First-principles data

VSiC2 [P6_3mc, no. 186] / DFT (PBEsol) / minimum optical phonon frequency ω_min at the Γ point (imaginary modes negative) 107.3 1/cm
hedenbergite (CaFeSi2O6), spin polarization neglected / DFT (PBE) / computed band-gap energy 1.1 eV
zinc silicon nitride [R-3m, no. 166], sheared by +1.8% between the [0001] and [11-20] axes / GLLB-SC (remark: doubtful) / orientationally averaged effective hole mass (harmonic average) 0.769 m_0
silver plumbite [C2/c, no. 15], -3% strain along the [100] axis, no transverse cell relaxation / WC / strain energy per atom 4.327 meV/atom / uniaxial stress (+ tensile, − compressive) -2.765 GPa